{"compound": "AlMe2Cl adsorbed on fluorinated bixbyite Y2O3(111), with 9.3 F per nm²", "system": "undissociated, 0.52 molecules/nm²", "method": "r²SCAN+rVV10", "remark": "not checked against measurements; one of several forms of this termination; counts from the monomer, though the vapour can be largely dimers", "adsorption energy E_ads (negative = exothermic) [eV]": -2.66}
{"compound": "wurtzite Al0.67Sc0.33N containing 16.7 at.% boron relative to total cations", "system": "(0001) epitaxial film, biaxial strain of -1%, alloy modelled by one Al24Sc16B8N48 SQS, spatially uniform P reversal passing through hexagonal BN-like layers", "method": "r2SCAN", "spontaneous polarization Ps (half the switched charge along c) [μC/cm2]": 108.8}
{"compound": "InAl7N8", "space_group": "Cm", "system": "Co on In's site, an ordered alloy", "method": "DD-RSH-CAM", "remark": "this method missed its lab check on levels", "E_ZPL (electron capture, initial charge 0) [eV]": 2.76, "structural relaxation energy after a defect of charge 0 captures an electron [eV]": 0.73, "mean phonon energy Eph for capture of an electron by the 0 charge state [meV]": 90, "lower-bound Huang-Rhys factor for capture of an electron by the defect with charge 0": 8.1, "classical energy barrier to non-radiative electron capture by the defect in charge state 0 [eV]": 1.40, "vertical emission energy for radiative electron capture by the 0 state [eV]": 2.03}
{"compound": "aqueous-phase scission of the Si-C linkage by F⁻ in the SiF3-CH3 cluster representing a low-κ organosilicate dielectric", "system": "explicit solvation by 2 further H2O, 1 mol dm⁻³ etchant, by an associative mechanism", "method": "LC-ωPBE-D3(BJ)/SMD//B3LYP-D4", "remark": "this method missed its lab check; the change with temperature is unreliable", "log10 of the reaction rate per bond in 1/s from the Eyring equation at 80 °C with 1 M etchant": -6.2}
{"compound": "C dangling bond (backed by three Si) near the interface of nitrided SiO2 on 4H-SiC(11-20)", "system": "0.7 Å into the 4H-SiC from interface 2, total charge 0, reaction: C• + H2 → C-H + H", "method": "r2SCAN", "remark": "one path at one site in one model; the same calculation in HSE06 missed its lab check", "Ea (forward) [eV]": 0.59, "reverse activation energy [eV]": 0.41, "energy of reaction (final minus initial state) [eV]": 0.17}
{"compound": "TiO2(001) (anatase, hydroxylated, terminal OH at 4.7 nm⁻²)", "system": "Ti atom (in C6H18N3Ti; bonded to 3 N, and to O of the surface) of the adsorbed product of the step O-H* + Ti(NMe2)4 → O-Ti(NMe2)3* + HNMe2, adsorbed at a surface density of 0.78 × 10¹⁴ per cm²", "method": "r²SCAN+rVV10", "remark": "the real surface's full reconstruction is left out; the product may have lower forms", "interatomic distance between bonded Ti and N atoms [Å]": 1.88, "adsorbate–surface Ti–O bond length [Å]": 1.96, "z − z(top heavy atom of the adsorbate-free surface) [Å]": 2.0}
{"compound": "silicon-doped o-HfO2 (Pbcn), dopant content 6.25% of cation sites", "system": "-3% biaxial strain relative to the polar phase's (001) plane, lowest-energy orientation for this phase, one Hf30Si2O64 SQS cell", "method": "r²SCAN+rVV10", "remark": "not checked against measurements", "smallest of the three pseudocubic lattice parameters [Å]": 4.838, "median of the three pseudocubic lattice parameters [Å]": 5.112, "max(apc, bpc, cpc) [Å]": 5.661}
{"compound": "C_N substitutional defect at the 180° DW on (10-10) in wz-AlN", "system": "zigzag IDB*, -2% biaxial strain perpendicular to c, q = -1, 92 Å² of wall per defect, moving wall constrained to stay flat", "method": "r²SCAN on r²SCAN+rVV10 geometries", "remark": "not checked against measurements", "barrier to domain-wall motion in the defect-free reference, same wall area [eV]": 3.798}
{"compound": "PtLu2", "space_group": "Pnma", "system": "r2SCAN-relaxed structure, b < a < c", "method": "PBEsol + Boltzmann transport with a constant mean free path", "remark": "not checked against measurements", "transverse orbital magnetoresistance Δρ/ρ at Bλ = 100 T nm (averaged over three axes) [%]": 2.7, "transverse orbital magnetoresistance Δρ/ρ at Bλ = 1000 T nm (averaged over three axes) [%]": 61, "orbital Δρ∥/ρ0 averaged over three axes at Bℓ = 100 T·nm [%]": 1.3, "orbital Δρ∥/ρ0 averaged over three axes at Bℓ = 1000 T·nm [%]": 23}
{"compound": "Al,Ta-codoped polar orthorhombic ZrO2 (Pca2₁) with 6.25% Al and 6.25% Ta on the cation sites", "system": "(001)-oriented film at 0% biaxial strain, single Zr28Al2Ta2O64 special quasirandom structure", "method": "HSE06 on r²SCAN+rVV10 geometries", "remark": "not checked against measurements", "computed VBM–CBM gap (counting any defect levels) [eV]": 5.28}
{"compound": "the reaction Al(N(CH3)2)F2* → AlF2* + N(CH3)2* on Al/Rh-terminated RhAl(110)", "method": "optB88-vdW//rev-vdW-DF2", "remark": "the same calculation in rev-vdW-DF2 missed its lab check", "transition-state energy relative to the adsorbed reactant [eV]": 0.84, "transition-state level on the energy profile, with the gas-phase reactant as zero [eV]": -1.67}
{"compound": "bare Cu(111)", "system": "surface Cu atom (bonded to 9 Cu, and to Cl of the adsorbate; 0.1 Å above the adsorbate-free surface's top heavy atom; one of 2 alike) beside intact adsorbed SbCl3, coverage 1.14 per nm²", "method": "RPBE ΔSCF on r²SCAN+rVV10 geometries", "remark": "its lab check passed, but had no case like this; at best metastable, as a reacted form is lower", "Cu 2p3/2 core-level binding energy relative to EF (calibrated against one experimental peak) [eV]": 932.64, "Cu 2p3/2 chemical shift referenced to the substrate's own Cu 2p3/2 line [eV]": -0.17}
{"compound": "a-InGaZnO (In:Ga:Zn = 3:1:1)", "system": "O atom (bonded to 4 In; 3.61 Å from the defect) at an O vacancy holding two H (charge +2; as one H on metal and a hydroxyl; the missing O was bonded to 2 In and 2 Zn; nearest metals In at 2.0 Å, Zn at 2.2 Å, In at 2.4 Å, Zn at 2.7 Å and Zn at 3.1 Å)", "method": "LAK on r²SCAN geometries", "remark": "such values missed their lab check; a learned potential made the glass", "¹⁷O QCC (C_Q) [MHz]": 1.94}
{"compound": "a-InGaZnO (In:Ga:Zn = 4:2:3)", "system": "In atom (with a share of the trapped electrons; neighbours O at 2.11, 2.18, 2.35, 2.42 and 2.43 Å; nearest metal Ga at 2.90 Å; 1.76 Å from the defect) at an O vacancy (charge 0; the missing O was bonded to 2 In and 1 Ga; nearest metals Ga at 1.6 Å, In at 1.8 Å, In at 1.9 Å, In at 3.1 Å and Ga at 3.3 Å)", "method": "r²SCAN ΔSCF", "remark": "not checked against measurements; a learned potential made the glass", "In 3d chemical shift in binding energy, referenced to the average of all In sites in the defect-free film [eV]": -0.07}
{"compound": "fluorite calcium fluoride", "system": "B incorporated on the Ca sublattice", "method": "DD-RSH-CAM", "remark": "a lower state may be missing; a further charge may be stable; this method missed its lab check", "minimum stable charge q_min [e]": -5}
{"compound": "hydroxylated MgO(111), with 13.1 bridging OH per nm²", "system": "band of the symmetric Hf-Cl stretch of Cl bonded to Hf (mixed with the motion of the slab's own bonds; one mode per cell) at the reacting site after the step O-H* + HfCl4 → O-HfCl3* + HCl, slab model with a cell area of 0.9 nm²", "method": "r²SCAN+rVV10", "remark": "the product may have lower forms", "mean length of the bonds involved in the stretch [Å]": 2.409, "k∥ (Cartesian, interatomic, along the bond) [eV/Å²]": 9.1}
{"compound": "CoSi", "space_group": "P213", "system": "free-standing 1 nm diameter [110] nanowire, 46 atoms per repeat, as Co23Si23", "method": "RPBE on rescaled r²SCAN geometries", "remark": "not checked against measurements", "energy ΔE above the bulk crystalline phase (T = 0 K) [eV atom⁻¹]": 0.558, "excess energy per unit nominal surface area at 0 K [J/m2]": 2.05}
{"compound": "parallel-stacked bilayer WS2 at the midpoint of the sliding path from AbA BcB to AbA CaC", "system": "-2% in-plane biaxial strain, sites labeled bottom to top, uppercase for anions and lowercase for cations", "method": "rev-vdW-DF2", "remark": "not checked against measurements; sensitive to the choice of valence shells", "E − E(AbA BcB) [meV per unit cell]": 14.11, "vertical distance between the nearest atomic planes of adjacent layers [Å]": 3.191}
{"compound": "2H-phase MoS2 (P63/mmc) with 12.5% substitution of V for Mo (dopant density 2.3×10²¹ cm⁻³)", "system": "ordered uncharged dopants in a bulk layered crystal, r2SCAN+rVV10-optimized lattice of the undoped material, spin-orbit effects ignored", "method": "TASK on r²SCAN+rVV10 geometries", "remark": "the same calculation in HSE06 missed its lab check", "optical m* (undoped host, RBA, same hole density p) [m₀]": 0.937, "bare plasma energy for the same number of holes in the rigid bands of the undoped host [eV]": 1.84}
{"compound": "rearranged form of amorphous Si3N4 with F and NH, after replacing 1.7 N per nm² by 3 F each", "system": "reaction N(surface) + 3/2 F2(g) → 3 F(surface) + 1/2 N2(g), in-plane supercell area: 1.16 nm2", "method": "r²SCAN+rVV10", "remark": "not checked against measurements; a rebuilt layer, which a real surface needn't reach; its edge-sharing tetrahedra may be unusually reactive; one patch of a glass that a learned potential made", "mean differential reaction energy over the range from zero to this coverage [eV]": -11.82}
{"compound": "the gas-phase reaction Ge(OH)3 → Ge(OH)2 + OH", "method": "ωB97M(2)//PBE0-D3(BJ)", "remark": "not checked against measurements", "bond dissociation enthalpy at 298 K [kJ mol⁻¹]": 199.5}
{"compound": "CuAl2 (copper dialuminide)", "space_group": "I4/mcm", "system": "aluminum atoms randomly occupying copper lattice sites, defect-to-lattice-site ratio 6.2:100, corresponding to 19% of the copper positions", "method": "r²SCAN on PBEsol geometries", "approximate relative contribution of copper to the PDOS at EF [%]": 47, "approximate relative contribution of aluminum to the PDOS at EF [%]": 53}
{"compound": "3C-SiC", "space_group": "F-43m", "system": "interstitial P, charge +5, no free-carrier scattering, 1e20 defects/cm³", "method": "PBEsol (partly with r²SCAN force constants) + T-matrix and Boltzmann transport", "remark": "the same calculation in r2SCAN missed its lab check on dopants that give free carriers; the defect's scattering is probably a little low; may not be converged in the phonon mesh", "loss of lattice thermal conductivity (LTC) at 300 K [%]": 67, "extra thermal resistivity at T = 300 K [m K/kW]": 4.3}
{"compound": "As on Ga's site with added H near the interface of Al2O3 on As-terminated In0.5Ga0.5As(001)", "system": "8.3 Å deep in In0.5Ga0.5As, interface 1, top As-terminated In0.5Ga0.5As(001)/Al2O3 interface", "method": "HSE06", "remark": "one site in one model; the passivant doesn't stay bonded at the defect; not checked against measurements", "energy change upon passivation, with atoms supplied by or released as H2 molecules and the Fermi energy at the center of the In0.5Ga0.5As bandgap (negative when exothermic) [eV]": 0.16}